[PBEsol] AlGeP in P3m1: wavenumber of the lowest-lying optical phonon at the Brillouin zone centre (negative if imaginary) = 67.32 cm⁻¹
[SevenNet-0 (machine-learned potential)] Cu6Zn5Ge in P2/m, Ni_Cu center (next to 4 Cu, 2 Ge and 6 Zn), 1/12 substitution: energy of substitution = -0.5 eV
[PET-OMat-S (machine-learned potential)] Co3Ag3Cu in R3m, (11-20) face, t_film = 6.7 Å: surface energy = 1.2 J/m2
[r²SCAN+rVV10] Ni5AuAgIn5 in Cm: average DOS within approximately ±0.4 eV of the Fermi level = 0.460 states/eV per atom
[HSE06] TiMoTe4 in P-3m1, Se substituting for Te (site 1 of 4), 1 in 24: average DOS within approximately ±0.4 eV of the Fermi level = 0.134 states/eV per atom
[HSEsol] W4Mo3 in C2/m: average DOS within approximately ±0.2 eV of the Fermi level = 0.368 states/eV per atom
[PBEsol] ordered In0.4Al0.6N in C2, (100) face, t_film = 3.6 Å: calculated band gap Eg = 0.6 eV
[HSE06] Be3HgTe3S in R3m: average volume per atom = 23 Å³/atom
[LDA] NaLi2TeF in P4/mmm: ΘD (elastic) = 358.4 K
[MACE-MPA-0 (machine-learned potential)] TaPt2Se3Te3 in Cm: bulk modulus K = 30 GPa
[r²SCAN+SOC] La3ZnIn2 in P4/mmm, (110) face, t_film = 10.6 Å: work function = 2.9 eV
[HSE06] K2Sn4SeS7 in P1: mean shortest distance from S to any other atom = 2.378 Å
[AM05] RbK3In4Sb4H4 in R3m (remark: doubtful: it includes the strain energy of another functional's geometry): mixing enthalpy with respect to R3m KInSbH and R3m RbInSbH = 0.263 meV atom⁻¹
[r2SCAN] ScS in P63/mmc, (11-20) face, t_film = 3.6 Å: average DOS within approximately ±0.4 eV of the Fermi level = 0.601 states/eV per atom
[HSE06] KHI2 in I4/mcm, (100) face, t_film = 3.9 Å: calculated band gap Eg = 5.0 eV
[HSE06] CsAuTe in Pmma, (001) face, t_film = 21.8 Å: calculated band gap Eg = 1.9 eV